Calculated properties

Calculations on the (001) surface of InGa2AlS6 (C2/c) (9.3 Å film) with r2SCAN yield an ionization potential (IP) of 6.75 eV.